When a (100)-oriented surface of CsTiSeS₂ (P1̄) (d_slab = 5.4 Å) is calculated with AM05, the computed band gap is 1.14 eV.
When an Al dopant on a Cr site in Cr₂GaN (P6₃/mmc) (1 out of 16) is calculated with MACE-MPA-0 (machine-learned potential), the substitution energy is -0.12 eV.
We ran PET-OMAD-S+D3(BJ) (machine-learned potential) on a (110)-oriented surface of Al₂GeSe (I4̄2d) (d_slab = 8.1 Å) and found that its surface energy is 0.89 J/m².
We ran PBEsol on the (11-20) surface of BaAuSn (P63/mmc) (9.4 Å film) and found that its work function is 3.58 eV.
We ran PBEsol on Mg₆Bi₂N (Fm3̄m) and found that its bulk modulus is 52 GPa.
When MgHf3Ti2Ni6 (Immm) is calculated with r²SCAN, the formation energy is -0.39 eV per atom.
We ran r2SCAN+D3(BJ)-ATM on Ti substituting for Tl in Li2AgTlCl6 (R3) (1 in 4) and found that its computed widest gap near the Fermi level is 1.141 eV and its computed gap between filled and empty levels is 0.000 eV.
We ran r2SCAN+rVV10 on a neutral W vacancy (next to 6 Se) in W2MoSe2Te4 (P3m1) (36-atom cell, from the pure elements) and found that its formation energy is 4.41 eV.
We ran r²SCAN on Hf substituting for Y in double perovskite Ba2YSbO6 (Fm-3m) (1 in 4) (remark: doubtful) and found that its net spin moment of the cell is 0.555 μB and its largest spin moment on one atom is 0.059 μB.
We ran r²SCAN on Fe₄Te₃SeS₄ (Cm) and found that its density is 6.554 g/cm³, its mean distance to the nearest neighbour is 2.328 Å, its lattice constant a is 9.954 Å, its lattice constant b is 7.154 Å, its lattice constant c is 7.223 Å and its β of the conventional cell is 126.7 °.
We ran MACE-MPA-0 (machine-learned potential) on NdIrSi₃ (I4mm) and found that its formation energy is -0.82 eV per atom.
When the (001) surface of Ca2AgGaN (P21/m) (22.1 Å film) is calculated with PBEsol, the density of states within about 0.2 eV of the Fermi level is 0.346 states/eV per atom.